Simulation summary

Calculations on V_Si near the interface of Si0.5Ge0.5 grown pseudomorphically on Si(001) (3.5 Å into Si0.5Ge0.5 from interface no. 1, site having 2 Ge and 2 Si atoms as bonding partners) with HSE06 hybrid DFT (remark: one site in one model; this method missed its lab check; includes rebonding) yield an ε_vert(-1→-2) − E_VBM(Si0.5Ge0.5) of 0.77 eV, a structural relaxation energy after vertical charging, q = -1 to q = -2 of 0.26 eV, an ε_vert(-2→-1) − E_VBM(Si0.5Ge0.5) of 0.21 eV, a structural relaxation energy after vertical charging, q = -2 to q = -1 of 0.30 eV and a configuration coordinate displacement ΔQ for the -1/-2 transition of 9.8 amu^½ Å.